## Ti-doped monoclinic HfO2 (P21/c) with 6.25% of cation sites substituted, coherent with the (001) plane of the polar phase at +3% biaxial strain, in its own most stable orientation, one SQS supercell (Hf30Ti2O64)
r2SCAN+rVV10 results
remark: not checked against measurements
shortest pseudocubic lattice parameter: 5.058 angstrom
intermediate pseudocubic lattice parameter: 5.148 angstrom
maximum pseudocubic lattice parameter: 5.379 angstrom